Calculated properties

Formula	System	Functional	Remark	Harmonic ΔS of adsorption at 250 °C and 1 bar [J/(mol K)]
a-HfO2 (6.7 OH nm⁻²) with adsorbed Mo(CO)5 formed from Mo(CO)6 by release of CO	H2 adsorbed, in-plane cell area 1.19 nm²	r2SCAN+rVV10	one patch of a glass that a learned potential made	-83